{"compound": "Al2Au4Mn", "space_group": "I4/mmm", "system": "substitutional Mg impurity at the Mn site, 1 in 4", "method": "PBEsol", "N(E) within ~0.4 eV of EF [states/eV per atom]": 0.393, "spin polarisation near the Fermi level [%]": -6.09, "total spin moment ms of the cell [μB]": 3.693, "largest atomic spin magnetic moment [μB]": 3.646}
{"compound": "AlCr4Nb5", "space_group": "P4/mmm", "system": "neutral Al-on-Nb antisite (8-fold site), 40-atom cell", "method": "r2SCAN", "N(E) within ~0.4 eV of EF [states/eV per atom]": 0.738, "spin polarisation near the Fermi level [%]": -32.05, "total spin moment ms of the cell [μB]": 10.5, "largest atomic spin magnetic moment [μB]": 1.693}
{"compound": "Al11FeLa", "space_group": "P-1", "system": "neutral Al-site vacancy (next to 8 Al and 2 Fe), 26-atom cell", "method": "r²SCAN+SOC", "N(E) within ~0.4 eV of EF [states/eV per atom]": 0.438}
{"compound": "C3Ga2N3V8", "space_group": "P-3m1", "system": "substitutional Ta impurity at the vanadium site (next to 3 N), 12.5% Ta", "method": "optB88-vdW", "N(E) within ~0.4 eV of EF [states/eV per atom]": 0.566}
{"compound": "RhCoNi4Al6", "space_group": "Pmm2", "system": "neutral Ni vacancy (site 4 of 4), 24-atom cell", "method": "PBEsol", "N(E) within ~0.4 eV of EF [states/eV per atom]": 0.463, "spin polarisation near the Fermi level [%]": 0.42, "largest atomic spin magnetic moment [μB]": 0.328}
{"compound": "Ca2Co4Ga5Ge", "space_group": "P1", "system": "far pair", "method": "HSE06", "N(E) within ~0.4 eV of EF [states/eV per atom]": 0.376}
{"compound": "Al16Ir7Ti6", "space_group": "Fm-3m", "system": "substitutional Ta impurity at the Ti site, 1 in 6", "method": "HSE06", "N(E) within ~0.4 eV of EF [states/eV per atom]": 0.322}
{"compound": "D022 TaAl3", "space_group": "I4/mmm", "system": "Be substituting for Al (site 1 of 2), 16.7% Be", "method": "r2SCAN", "N(E) within ~0.4 eV of EF [states/eV per atom]": 0.258}
{"compound": "Co7Pd", "space_group": "P-6m2", "system": "neutral Co-site vacancy (site 3 of 3), 24-atom cell", "method": "PBEsol", "N(E) within ~0.4 eV of EF [states/eV per atom]": 0.997, "spin polarisation near the Fermi level [%]": -58.37, "total spin moment ms of the cell [μB]": 33.97, "largest atomic spin magnetic moment [μB]": 1.751}
{"compound": "Cd8La2LiZn", "space_group": "Pmm2", "method": "MS-B86bl", "N(E) within ~0.4 eV of EF [states/eV per atom]": 0.489}
{"compound": "AlCoIr4Pt6", "space_group": "Amm2", "method": "r²SCAN+rVV10", "remark": "not the ground state", "N(E) within ~0.4 eV of EF [states/eV per atom]": 0.977, "spin polarisation near the Fermi level [%]": -5.36, "largest atomic spin magnetic moment [μB]": 2.176}
{"compound": "NbRh", "space_group": "P2/m", "system": "substitutional Au impurity at the Rh site (site 2 of 2), 1 in 12", "method": "r²SCAN+SOC", "N(E) within ~0.4 eV of EF [states/eV per atom]": 0.868}
{"compound": "ordered W0.75Mo0.25C", "space_group": "P-6m2", "system": "neutral Mo-site vacancy, 32-atom cell", "method": "HISS", "N(E) within ~0.4 eV of EF [states/eV per atom]": 0.141}
{"compound": "Ir6MoRh", "space_group": "P-6m2", "system": "neutral B interstitial, 24-atom cell", "method": "optB88-vdW", "N(E) within ~0.4 eV of EF [states/eV per atom]": 0.989}
{"compound": "Al5TaTi4", "space_group": "P4/mmm", "system": "substitutional Pb impurity at the Al site (site 2 of 3), 1 in 20", "method": "r²SCAN-L", "N(E) within ~0.4 eV of EF [states/eV per atom]": 0.769}
{"compound": "ZrTa3C4", "space_group": "Pmmm", "method": "HSE06", "N(E) within ~0.4 eV of EF [states/eV per atom]": 0.277}
{"compound": "Ir2ZnAl", "space_group": "P4/mmm", "system": "Ag substituting for Ir, 1 in 16", "method": "rev-vdW-DF2", "N(E) within ~0.4 eV of EF [states/eV per atom]": 0.261}
{"compound": "HfP2Sr", "space_group": "R3m", "method": "r²SCAN+rVV10+SOC", "N(E) within ~0.4 eV of EF [states/eV per atom]": 0.130}
{"compound": "Al3MoSc4", "space_group": "I4/mmm", "method": "PBEsol", "N(E) within ~0.4 eV of EF [states/eV per atom]": 0.679}
{"compound": "ScNiSi3", "space_group": "Cmmm", "method": "GAM", "N(E) within ~0.4 eV of EF [states/eV per atom]": 0.250}
{"compound": "TiNb2Mo2Co", "space_group": "I4/mmm", "method": "r2SCAN", "N(E) within ~0.4 eV of EF [states/eV per atom]": 0.814, "ΔE_mix vs. P4/mmm Ti3Mo2Co and P4/mmm Nb3Mo2Co [meV atom⁻¹]": -30.25}
{"compound": "CMo6N7Nb2", "space_group": "P3m1", "system": "substitutional P impurity at the N site (site 6 of 7), 14.3% P", "method": "HSE06", "N(E) within ~0.4 eV of EF [states/eV per atom]": 0.296}
{"compound": "CN5Nb2Ti4", "space_group": "C2/m", "system": "substitutional O impurity at the N site (site 3 of 3), 1 in 15", "method": "PBEsol", "N(E) within ~0.4 eV of EF [states/eV per atom]": 0.400}
{"compound": "Co3Cr", "space_group": "Pm-3m", "system": "substitutional Mn impurity at the Cr site, 1 in 8", "method": "LDA", "N(E) within ~0.4 eV of EF [states/eV per atom]": 1.449, "spin polarisation near the Fermi level [%]": 17.71, "total spin moment ms of the cell [μB]": 2.738, "largest atomic spin magnetic moment [μB]": 2.128}